Crystal	Symmetry	System	Theory	Remark	Result
La₂SO₆	C2/c	temperature: 300, mass of: La, mass: 209.0	Boltzmann equation in PET-MAD, on a structure that the potential relaxed and DFT didn't, with La's mass set to 209	-	MLIP-BTE ⟨κl⟩ at 300 K with one element assigned a different mass 2.90 W/(m K); κL along the highest-κL direction with one element's mass modified (BTE, MLIP, 300 K) 3.50 W/(m K); smallest eigenvalue of κ_lat (MLIP, phonon BTE, T = 300 K, one element's mass altered) 1.81 W/(m K); MLIP-BTE phonon thermal conductivity anisotropy factor (highest/lowest direction) at 300 K with one element's atomic mass modified 1.93; directionally averaged lattice thermal conductivity of the isotopically pure crystal at 300 K from the Boltzmann transport equation using a machine-learned interatomic potential, with a modified mass for one element 2.92 W/(m K); MLIP-BTE average phonon linewidth normalized by frequency at 300 K with mass substitution on one element 2.50 %
Mg3P2O8	P21/c	temperature: 300, mass of: Mg, mass: 55.9	Boltzmann equation in PET-MAD, on a structure that the potential relaxed and DFT didn't, with Mg's mass set to 55.9	-	MLIP-BTE ⟨κl⟩ at 300 K with one element assigned a different mass 6.01 W/(m K); κL along the highest-κL direction with one element's mass modified (BTE, MLIP, 300 K) 7.14 W/(m K); smallest eigenvalue of κ_lat (MLIP, phonon BTE, T = 300 K, one element's mass altered) 4.32 W/(m K); MLIP-BTE phonon thermal conductivity anisotropy factor (highest/lowest direction) at 300 K with one element's atomic mass modified 1.65; directionally averaged lattice thermal conductivity of the isotopically pure crystal at 300 K from the Boltzmann transport equation using a machine-learned interatomic potential, with a modified mass for one element 6.10 W/(m K); MLIP-BTE average phonon linewidth normalized by frequency at 300 K with mass substitution on one element 1.60 %
Mg₂GeO₄ (magnesium orthogermanate)	Fd-3m	temperature: 300, mass of: Mg, mass: 58.7	Boltzmann equation in PET-OMat, on a structure that the potential relaxed and DFT didn't, with Mg's mass set to 58.7	-	MLIP-BTE ⟨κl⟩ at 300 K with one element assigned a different mass 24.51 W/(m K); κL along the highest-κL direction with one element's mass modified (BTE, MLIP, 300 K) 24.51 W/(m K); smallest eigenvalue of κ_lat (MLIP, phonon BTE, T = 300 K, one element's mass altered) 24.51 W/(m K); MLIP-BTE phonon thermal conductivity anisotropy factor (highest/lowest direction) at 300 K with one element's atomic mass modified 1.00; directionally averaged lattice thermal conductivity of the isotopically pure crystal at 300 K from the Boltzmann transport equation using a machine-learned interatomic potential, with a modified mass for one element 25.59 W/(m K); MLIP-BTE average phonon linewidth normalized by frequency at 300 K with mass substitution on one element 1.30 %
ordered In₁.₅Ga₀.₅O₃	Ia-3	temperature: 300, mass of: Ga, mass: 50.9	Boltzmann equation in PET-MAD, on a structure that the potential relaxed and DFT didn't, with Ga's mass set to 50.9	-	MLIP-BTE ⟨κl⟩ at 300 K with one element assigned a different mass 7.63 W/(m K); κL along the highest-κL direction with one element's mass modified (BTE, MLIP, 300 K) 7.63 W/(m K); smallest eigenvalue of κ_lat (MLIP, phonon BTE, T = 300 K, one element's mass altered) 7.63 W/(m K); MLIP-BTE phonon thermal conductivity anisotropy factor (highest/lowest direction) at 300 K with one element's atomic mass modified 1.00; directionally averaged lattice thermal conductivity of the isotopically pure crystal at 300 K from the Boltzmann transport equation using a machine-learned interatomic potential, with a modified mass for one element 7.63 W/(m K); MLIP-BTE average phonon linewidth normalized by frequency at 300 K with mass substitution on one element 2.24 %
FeCrWO₆	P4₂nm	temperature: 300, mass of: W, mass: 127.6	Boltzmann equation in PET-OMat, on a structure that the potential relaxed and DFT didn't, with W's mass set to 127.6	-	MLIP-BTE ⟨κl⟩ at 300 K with one element assigned a different mass 14.33 W/(m K); κL along the highest-κL direction with one element's mass modified (BTE, MLIP, 300 K) 15.21 W/(m K); smallest eigenvalue of κ_lat (MLIP, phonon BTE, T = 300 K, one element's mass altered) 13.89 W/(m K); MLIP-BTE phonon thermal conductivity anisotropy factor (highest/lowest direction) at 300 K with one element's atomic mass modified 1.10; directionally averaged lattice thermal conductivity of the isotopically pure crystal at 300 K from the Boltzmann transport equation using a machine-learned interatomic potential, with a modified mass for one element 14.39 W/(m K); MLIP-BTE average phonon linewidth normalized by frequency at 300 K with mass substitution on one element 1.35 %
MgIn₂O₄ (magnesium indate)	Fd-3m	temperature: 300, mass of: In, mass: 96.0	Boltzmann equation in PET-MAD, on a structure that the potential relaxed and DFT didn't, with In's mass set to 96	-	MLIP-BTE ⟨κl⟩ at 300 K with one element assigned a different mass 25.26 W/(m K); κL along the highest-κL direction with one element's mass modified (BTE, MLIP, 300 K) 25.26 W/(m K); smallest eigenvalue of κ_lat (MLIP, phonon BTE, T = 300 K, one element's mass altered) 25.26 W/(m K); MLIP-BTE phonon thermal conductivity anisotropy factor (highest/lowest direction) at 300 K with one element's atomic mass modified 1.00; directionally averaged lattice thermal conductivity of the isotopically pure crystal at 300 K from the Boltzmann transport equation using a machine-learned interatomic potential, with a modified mass for one element 25.37 W/(m K); MLIP-BTE average phonon linewidth normalized by frequency at 300 K with mass substitution on one element 1.15 %
MgTe (magnesium telluride)	F-43m	temperature: 300, mass of: Mg, mass: 112.4	Boltzmann equation in PET-MAD, on a structure that the potential relaxed and DFT didn't, with Mg's mass set to 112.4	-	MLIP-BTE ⟨κl⟩ at 300 K with one element assigned a different mass 9.57 W/(m K); κL along the highest-κL direction with one element's mass modified (BTE, MLIP, 300 K) 9.57 W/(m K); smallest eigenvalue of κ_lat (MLIP, phonon BTE, T = 300 K, one element's mass altered) 9.57 W/(m K); MLIP-BTE phonon thermal conductivity anisotropy factor (highest/lowest direction) at 300 K with one element's atomic mass modified 1.00; directionally averaged lattice thermal conductivity of the isotopically pure crystal at 300 K from the Boltzmann transport equation using a machine-learned interatomic potential, with a modified mass for one element 10.03 W/(m K); MLIP-BTE average phonon linewidth normalized by frequency at 300 K with mass substitution on one element 1.20 %
wolframite-type MnMoO4	P2/c	temperature: 300, mass of: Mn, mass: 96.0	Boltzmann equation in PET-OMat, on a structure that the potential relaxed and DFT didn't, with Mn's mass set to 96	without scattering by spins	MLIP-BTE ⟨κl⟩ at 300 K with one element assigned a different mass 3.92 W/(m K); κL along the highest-κL direction with one element's mass modified (BTE, MLIP, 300 K) 5.95 W/(m K); smallest eigenvalue of κ_lat (MLIP, phonon BTE, T = 300 K, one element's mass altered) 2.29 W/(m K); MLIP-BTE phonon thermal conductivity anisotropy factor (highest/lowest direction) at 300 K with one element's atomic mass modified 2.60; directionally averaged lattice thermal conductivity of the isotopically pure crystal at 300 K from the Boltzmann transport equation using a machine-learned interatomic potential, with a modified mass for one element 3.93 W/(m K); κL along a at 300 K (MLIP + BTE, one element's mass changed) 3.51 W/(m K)
La2O2S	P-3m1	temperature: 300, mass of: S, mass: 244.0	Boltzmann equation in PET-MAD, on a structure that the potential relaxed and DFT didn't, with S's mass set to 244	-	MLIP-BTE ⟨κl⟩ at 300 K with one element assigned a different mass 6.12 W/(m K); κL along the highest-κL direction with one element's mass modified (BTE, MLIP, 300 K) 6.43 W/(m K); smallest eigenvalue of κ_lat (MLIP, phonon BTE, T = 300 K, one element's mass altered) 5.50 W/(m K); MLIP-BTE phonon thermal conductivity anisotropy factor (highest/lowest direction) at 300 K with one element's atomic mass modified 1.17; directionally averaged lattice thermal conductivity of the isotopically pure crystal at 300 K from the Boltzmann transport equation using a machine-learned interatomic potential, with a modified mass for one element 6.22 W/(m K); MLIP-BTE average phonon linewidth normalized by frequency at 300 K with mass substitution on one element 1.86 %
Cd4ZnTe5	I-4	temperature: 300, mass of: Zn, mass: 112.4	Boltzmann equation in PET-MAD, on a structure that the potential relaxed and DFT didn't, with Zn's mass set to 112.4	-	MLIP-BTE ⟨κl⟩ at 300 K with one element assigned a different mass 5.06 W/(m K); κL along the highest-κL direction with one element's mass modified (BTE, MLIP, 300 K) 5.19 W/(m K); smallest eigenvalue of κ_lat (MLIP, phonon BTE, T = 300 K, one element's mass altered) 4.79 W/(m K); MLIP-BTE phonon thermal conductivity anisotropy factor (highest/lowest direction) at 300 K with one element's atomic mass modified 1.08; directionally averaged lattice thermal conductivity of the isotopically pure crystal at 300 K from the Boltzmann transport equation using a machine-learned interatomic potential, with a modified mass for one element 5.12 W/(m K); MLIP-BTE average phonon linewidth normalized by frequency at 300 K with mass substitution on one element 2.32 %
ZnS (zinc monosulfide)	F-43m	temperature: 300, mass of: S, mass: 74.9	Boltzmann equation in PET-MAD, on a structure that the potential relaxed and DFT didn't, with S's mass set to 74.9	-	MLIP-BTE ⟨κl⟩ at 300 K with one element assigned a different mass 25.92 W/(m K); κL along the highest-κL direction with one element's mass modified (BTE, MLIP, 300 K) 25.92 W/(m K); smallest eigenvalue of κ_lat (MLIP, phonon BTE, T = 300 K, one element's mass altered) 25.92 W/(m K); MLIP-BTE phonon thermal conductivity anisotropy factor (highest/lowest direction) at 300 K with one element's atomic mass modified 1.00; directionally averaged lattice thermal conductivity of the isotopically pure crystal at 300 K from the Boltzmann transport equation using a machine-learned interatomic potential, with a modified mass for one element 27.61 W/(m K); MLIP-BTE average phonon linewidth normalized by frequency at 300 K with mass substitution on one element 0.75 %
Ca₂Sn₃O₈	C2/m	temperature: 300, mass of: Sn, mass: 47.9	Boltzmann equation in PET-MAD, on a structure that the potential relaxed and DFT didn't, with Sn's mass set to 47.9	-	MLIP-BTE ⟨κl⟩ at 300 K with one element assigned a different mass 11.04 W/(m K); κL along the highest-κL direction with one element's mass modified (BTE, MLIP, 300 K) 12.85 W/(m K); smallest eigenvalue of κ_lat (MLIP, phonon BTE, T = 300 K, one element's mass altered) 7.43 W/(m K); MLIP-BTE phonon thermal conductivity anisotropy factor (highest/lowest direction) at 300 K with one element's atomic mass modified 1.73; directionally averaged lattice thermal conductivity of the isotopically pure crystal at 300 K from the Boltzmann transport equation using a machine-learned interatomic potential, with a modified mass for one element 11.16 W/(m K); MLIP-BTE average phonon linewidth normalized by frequency at 300 K with mass substitution on one element 1.20 %